Simulation summary

r²SCAN+rVV10//rev-vdW-DF2 predicts that RhCl3 adsorbed on Si-terminated MnP-type RhSi(011) (axes b < a < c) precovered with 15.2 H per nm² (1.58 nm² cell) (remark: the same calculation in rev-vdW-DF2 missed its lab check on clean surfaces; an adsorbed state may be short-lived; it may split as it lands) has a change in adsorption energy from the clean surface (positive if weaker) of 1.23 eV.